TiAgAl in P63/mmc, on the lattice of TiPdAl by MACE-MPA-0 (machine-learned potential) -> min. optical phonon freq. at Γ (imag. as negative) 66.35 cm⁻¹
Zr2Cu3Si in R-3m, on the lattice of Zr2Rh3Si by LDA (remark: doubtful: a missing or small moment may come from starting with too little spin, or none) -> DOS within ~0.2 eV of E_F 1.414 states/eV per atom, largest local spin magnetic moment μ_spin 0.000 μ_B
LiBaSrCuO4 in Pmmm by r2SCAN -> harmonic mean of the directional hole effective masses 1.097 m_0, largest normal-mode wavenumber at the simulation cell's Brillouin-zone center 566.7 cm⁻¹, alloy formation enthalpy from the P4/mmm parent compounds LiSr2CuO4 and LiBa2CuO4 14.21 meV per atom
MgHfF6 in R-3 by HSE06 -> m_e* 0.61 m_0